DFT results

- platinum hafnium silicide Pt2HfSi in #63: DFT-PBEsol formation energy per atom -1.08 eV/atom
- lanthanum molybdenum oxide LaMoO4 in #14: DD-r²SCANH with spin-orbit coupling calculated band gap Eg 1.76 eV
- Li6V2O7 in C2/c: r²SCAN+rVV10 rigidity modulus 91 GPa, modulus of elasticity in tension 222 GPa
- molybdenum platinum silicide MoPt3Si4 in #62: DFT-r2SCAN resistivity–MFP product 29.7 10⁻¹⁶ Ω m², product of bulk resistivity and mean free path along the most favourable axis 22.9 10⁻¹⁶ Ω m², worst-axis ρλ product 59.0 10⁻¹⁶ Ω m², current spin polarisation (positive for majority spin) 0.00 %
- ThCr2Si2-type LaCo2Si2(001) surface: RPBE DFT-RPBE adsorption energy E_ads of H -0.31 eV, DFT-RPBE adsorption energy E_ads of S -2.68 eV, RPBE adsorption energy of H relative to that of S 2.37 eV
- rock-salt niobium carbide, neutral C vacancy defect, C-rich chemical potentials: DFT-r2SCAN defect formation energy 0.23 eV
- MnSb2O6 (manganese antimonate) in #162: r²SCAN+rVV10 ρ_calc 6.07 g/cc, energy relative to competing phases 47 meV atom⁻¹, crystal binding energy relative to isolated atoms 4.62 eV/atom
- titanium zinc oxide Ti4Zn2O in #12, (20-3) slab: DFT-r2SCAN work function φ 3.77 eV
- intermetallic Er3Rh3Ga8(010) surface in #71: DFT-r2SCAN surface formation energy 1.44 J/m2
- copper hafnium nitride CuHf4N3 in #166: DFT-r2SCAN formation energy per atom -1.45 eV/atom
- BiSbS3 in #62: r²SCAN+rVV10 rigidity modulus 19 GPa, modulus of elasticity in tension 48 GPa
- intermetallic Hf2V3Co in #194: DFT-r2SCAN mean specific surface energy of the Wulff polyhedron 2.46 J/m2, Wulff shape flatness 1, elongation of the equilibrium crystal habit 1.14, E_f of a 5 nm nanoparticle 0.157 eV/atom